Computed values

The band of the bend of OH bonded to Si (mixed with the Si-O stretch of OH bonded to Si; motion of the slab's own bonds; the 3rd highest in wavenumber of 3 such; one mode per cell) at the reacting site before the step (O)2Hf(NEtMe)2* + H2O → (O)2Hf(NEtMe)(OH)* + HNEtMe (earlier: Hf(NEtMe)4 binds at O-H and loses NEtMe as HNEtMe, then the grafted group loses NEtMe as HNEtMe to another O-H) on amorphous SiO₂ surface model (OH coverage = 4.1 nm⁻²) (computational cell 1.5 nm² in area) was studied in r2SCAN+rVV10 (remark: one small patch, and a learned potential made the glass; less sure, as it couples to atoms that were held), where its share of the named motion in the band equals 43 %.